Simulation summary

formula & space group & system & method & remark & formation energy per atom [eV atom⁻¹] \\
\hline
Ta$_{5}$S$_{8}$ & No. 12 & freestanding sheet, 1-layer & PET-MAD-S 1.6 (machine-learned potential) & doubtful: it includes the strain energy of another functional's geometry & -1.22 \\
Nb$_{4}$Rh & No. 166 & - & rev-vdW-DF2 & doubtful: it includes the strain energy of another functional's geometry & -0.16 \\
Y$_{5}$PtZn$_{4}$ & No. 123 & - & PET-OMAD-S (machine-learned potential) & - & -0.54 \\
Bi$_{3}$AsSe$_{3}$ & No. 11 & - & r²SCAN & - & -0.27 \\
BaCaCoNaN & Imma & - & SevenNet-0 (machine-learned potential) & - & -0.13 \\
AuSb$_{2}$F$_{12}$ & No. 2 & - & r2SCAN+D3(BJ) & - & -2.15 \\
cesium strontium bromide & No. 161 & - & r²SCAN & doubtful: it includes the strain energy of another functional's geometry & -2.39 \\
NbW$_{4}$S$_{10}$ & No. 8 & - & r2SCAN+D3(BJ) & - & -1.06 \\
Fe5Pt4Pd & P4/mmm & - & GGA-PBEsol & - & -0.16 \\
Ti12Sn3Pb & Imm2 & - & vdW-DF-C09 & doubtful: it includes the strain energy of another functional's geometry & -0.27 \\
Mg3Pd5AuZn3 & Imm2 & - & r²SCAN & - & -0.63 \\
Au6Cu5 & Immm & - & r2SCAN+SOC & doubtful: it includes the strain energy of another functional's geometry & -0.03 \\
ordered Cd$_{0.5}$Zn$_{0.5}$S & No. 31 & - & PET-OMat-S+D3(BJ) (machine-learned potential) & - & -0.76 \\
ordered W$_{0.5}$Mo$_{0.5}$Ge$_{2}$ & No. 65 & - & vdW-DF3-opt2 & doubtful: it includes the strain energy of another functional's geometry & -0.05 \\
Mg3HgTeSe3 & R3m & - & mBEEF & - & -1.03 \\
MnV4PtC2 & Immm & - & MACE-MPA-0 (machine-learned potential) & - & -0.41 \\